crystal & symmetry & system & functional & result \\
\hline
Al$_2$GaBN$_4$ & Pm & at a pressure of 3 GPa & PBE & longest distance from N to its first shell of neighbours 1.996 Å; change in volume -1.398 % \\
LaLuAl2O6 & I-42m & - & r2SCAN & formation energy -3.62 eV per atom \\